Calculated properties

- BaSrBi2O2S3 (space group Cm): r2SCAN lowest optical phonon at the zone centre (negative if imaginary) 45.57 cm⁻¹
- Cu2Al2S3Te (space group C2), +2.25% biaxial strain in the (100) plane, other dimensions held: mBJ calculated smallest direct gap 1.779 eV
- trigonal Zr2PdCu3Al2 (space group P3m1, No. 156): PBEsol lowest optical phonon at the zone centre (negative if imaginary) 111.4 cm⁻¹, resistivity from phonons at 300 K (in the basal plane) 23.71 μΩ cm, resistivity from phonons at 300 K (along c) 64.88 μΩ cm, electron-phonon coupling constant λ 0.215, electrons' mean free path at 300 K 7.788 nm
- VPd2 (space group Immm): rev-vdW-DF2 calculated band gap 0.00 eV
- rhombohedral Ca3Al2Te6 (space group R3, No. 146): r2SCAN (remark: doubtful) mean electronic relative permittivity 5.952, long-wavelength refractive index (mean over directions) 2.440
- tetragonal BeHgGeSe4 (space group I-4, No. 82): v2-sregTM hole mass (harmonic mean over directions) 0.288 m_e
- cubic K2YO6Cl (space group Fm-3m, No. 225): r2SCAN (remark: doubtful) hole mass (harmonic mean over directions) 1.954 m_e
- trigonal TiMo2Se6 (space group P3m1, No. 156), -0.5% biaxial strain parallel to (0001): rVV10 (remark: without LO-TO splitting) highest zone-center phonon frequency 322 cm⁻¹